DFT results

ωB97M-V/SMD//B3LYP-D4 predicts that the conversion of Si(OH)<sub>3</sub>(OC(O)(CH<sub>3</sub>)) and H<sub>2</sub>O into CH<sub>3</sub>COOH and Si(OH)<sub>4</sub> in water (undissociated species, c = 1 mol/L, pure H2O as implicit solvent only) (remark: checked against only a few measurements) has a free energy of reaction ΔG<sub>r</sub> (T = 25 °C) of -23.3 kJ/mol and a ΔE<sub>rxn</sub> (electronic) of -10.1 kJ/mol. ωB97M-V/C-PCM//B3LYP-D4 gives the transformation of NH<sub>2</sub>OH plus GeH(OH)(SiH<sub>3</sub>)<sub>2</sub> into GeH(OH)(ONH<sub>2</sub>)(SiH<sub>3</sub>) plus SiH<sub>4</sub> under aqueous conditions (undissociated species, c = 1 mol/L, pure H2O as implicit solvent only) (remark: checked against only a few measurements) a free energy of reaction ΔG<sub>r</sub> (T = 25 °C) of -26.0 kJ/mol. ωB97M-V/SMD//B3LYP-D4 predicts that the aqueous reaction H2O + Sn(OH)(OSnOH) → Sn(OH)2 + Sn(OH)2 (undissociated species, c = 1 mol/L, pure H2O as implicit solvent only) (remark: checked against only a few measurements) has a free energy of reaction ΔG<sub>r</sub> (T = 25 °C) of -8.8 kJ/mol and a ΔE<sub>rxn</sub> (electronic) of 9.9 kJ/mol. r²SCAN-D4/SMD//B3LYP-D4 predicts that the reaction H<sub>2</sub>O<sub>2</sub> + Si(OH)<sub>3</sub>(Si(GeH<sub>3</sub>)<sub>2</sub>(SiH<sub>3</sub>)) → H<sub>2</sub>O + Si(OH)<sub>3</sub>(OSi(GeH<sub>3</sub>)<sub>2</sub>(SiH<sub>3</sub>)) in water (undissociated species, c = 1 mol/L, pure H2O as implicit solvent only) (remark: checked against only a few measurements) has a free energy of reaction ΔG<sub>r</sub> (T = 25 °C) of -502.1 kJ/mol.